{"compound": "Nb((CH3)3CN)(N(CH3)2)3 + CH3OH → Nb((CH3)3CNH)(N(CH3)2)3(CH3O) (addition, gas phase)", "method": "ωB97X-D3(BJ)", "net charge on the Nb atom in reactant 1 by Hirshfeld partitioning [e]": 0.78, "length of the reacting H–O bond in the second reactant [angstrom]": 0.96, "Mayer's bond order for the reacting hydrogen-oxygen bond in the second-listed reactant": 0.98}